Calculated properties

PBEsol run on HfTi2 (P-62m) finished: formation enthalpy = 0.03 eV/atom
PET-OMat-S (machine-learned potential) run on Al3PAs2 (Cmc21) finished: elastic Debye temperature θD = 424.1 K